Calculated properties

TaWCN [Pmm2] by DFT-r2SCAN (remark: doubtful: it includes the strain energy of another functional's geometry) -> ΔH_f -0.65 eV atom⁻¹
cobalt chloride (CoCl2), 2D form, +0.75% uniaxial strain along the shortest lattice vector by DFT-r2SCAN -> maximum site-projected spin moment 2.630 μ_B, energy difference ΔE with respect to the unstrained lattice 0.158 meV atom⁻¹, 2D uniaxial stress σ (positive in tension) 0.281 N/m